With r²SCAN+rVV10//rev-vdW-DF2, we obtain for atomic H adsorbed on Ru(0001) precovered with 1.9 chd per nm² (1.59 nm² cell, chd: 1,3-cyclohexadiene) (remark: the same calculation in rev-vdW-DF2 missed its lab check on clean surfaces; the clean surface's cell may differ in width) an adsorption energy difference from the bare surface (positive if weaker) of 0.03 eV. Calculations on Cl-precovered Mo(110) (8.9 Cl per nm²) with adsorbed SiH4 (1.12 nm² surface supercell) with optB88-vdW//rev-vdW-DF2 (remark: the same calculation in rev-vdW-DF2 missed its lab check on clean surfaces; an adsorbed state may be short-lived; it may split as it lands; it binds differently on the clean surface) yield an adsorption energy difference from the bare surface (positive if weaker) of 2.01 eV.